First-principles data

Within PBEsol+DMFT, MnP-type vanadium monosulfide is found to have a largest screened d-shell local moment in the paramagnetic phase of 0.394 μ_B, a max. d-shell μ_inst of 1.883 μ_B and a quasiparticle mass enhancement of 1.484.

Within PBEsol, LiAgB2O4 in I-4 is found to have a total (electronic + ionic) dielectric constant of 12.5.

Within SCAN, CuRh₂MgB in P4/mmm, tetragonal is found to have a ΔEf of -0.40 eV atom⁻¹.

Within BLYP, Ca₂Si₃ in Immm, orthorhombic is found to have a DOS within ~0.2 eV of EF of 0.467 states/eV per atom.